Formula	Symmetry	System	Functional	Result
TaMnCoIr	Pmmm	193Ir Mössbauer spectrum	r²SCAN	Ir isomer shift relative to Ir metal 1.38 mm/s
BiIrI6	C2	193Ir Mössbauer effect	r2SCAN+rVV10	Ir isomer shift relative to Ir metal -1.83 mm/s
CrRh6Ir2	C2/m	193Ir Mössbauer spectrum	r²SCAN	Ir isomer shift relative to Ir metal 0.85 mm/s
SrIrGe2	Cmcm	193Ir Mössbauer spectrum	r²SCAN	Ir isomer shift relative to Ir metal 0.63 mm/s
La2FeIrSi4	Amm2	193Ir Mössbauer effect	r²SCAN	Ir isomer shift relative to Ir metal 0.37 mm/s
Y3Ir2Si3	Cmcm	193Ir Mössbauer effect	r²SCAN	Ir isomer shift relative to Ir metal 0.16 mm/s
Pd2IrTe6	C2/m	193Ir Mössbauer effect	r2SCAN+rVV10	Ir isomer shift relative to Ir metal -0.55 mm/s
NaTl2IrF6	Fm-3m	193Ir Mössbauer effect	r²SCAN	Ir isomer shift relative to Ir metal -3.05 mm/s; Ir Mössbauer ΔEQ 0.00 mm/s
CaIrGaAl	Cmc21	193Ir Mössbauer spectrum	r²SCAN	Ir isomer shift relative to Ir metal 1.09 mm/s
Fe8Ir	I4/mmm	193Ir Mössbauer spectrum	r²SCAN	Ir isomer shift relative to Ir metal 0.72 mm/s
CaIrInSn	C2/m	193Ir Mössbauer effect	r²SCAN	Ir isomer shift relative to Ir metal 0.05 mm/s
CaIrPtGe2	I-4m2	193Ir Mössbauer spectrum	r²SCAN	Ir isomer shift relative to Ir metal -0.90 mm/s
MgRhIr2B	P4/mmm	193Ir Mössbauer spectrum	r²SCAN	Ir isomer shift relative to Ir metal -0.41 mm/s
Ir2AgZn9	P4/mmm	193Ir Mössbauer effect	r²SCAN	Ir isomer shift relative to Ir metal -0.80 mm/s
IrZn6	Cmmm	193Ir Mössbauer effect	r²SCAN	Ir isomer shift relative to Ir metal -0.39 mm/s
Y3Mg3IrCuAu	P-6	193Ir Mössbauer effect	r²SCAN	Ir isomer shift relative to Ir metal 2.15 mm/s